First-principles data

Si_2O≡Si dangling bond near the Si(001)/HfO2 interface, 0.4 Å into the Si from interface 1, the upper (001) face of Si against HfO2, total charge 0, reaction: Si-H → bare Si + H in a nearby bond by HISS + transition-state theory with a kT/h prefactor (remark: one path at one site in one model; the products have a lower arrangement; the same calculation in HSE06 missed its lab check) -> log10 k_r (s⁻¹, ZPE-corrected, T = 125 °C) 10.2, log10 k_r (s⁻¹, ZPE-corrected, T = 400 °C) 11.6
an O vacancy near the interface of Al-doped HfO2/SiO2 on Si(001), 0.8 Å into the amorphous SiO2 from interface 2, the first interface of SiO2 with HfO2, total charge +1, reaction: among the atoms of Si-H-Si, a step that breaks Si-H, O-Si and Hf-O and forms Si-Si, O-Hf, O-Hf, O-H, O-Hf and O-Al by HISS + transition-state theory with a kT/h prefactor (remark: one path at one site in one model; a more direct path may be much lower; an end point may not be fully relaxed; may include a change elsewhere in the stack; the products have a lower arrangement; not checked against measurements) -> log10 k_r (s⁻¹, ZPE-corrected, T = 125 °C) -6.0, log10 k_r (s⁻¹, ZPE-corrected, T = 400 °C) 2.0